Calculated properties

Task: estimate the B1WC result for AgAu2AsS4 (space group Pmn21).
Answer: calculated minimum direct band gap 1.946 eV

Q: What does r2SCAN+D3(BJ) give for GaAlSb2 (space group P63mc)?
A: The unit-cell parameter a is 4.256 angstrom, the cell length c is 14.08 angstrom, the ρ_calc is 5.116 g cm⁻³ and the mean nearest-neighbor separation is 2.646 angstrom.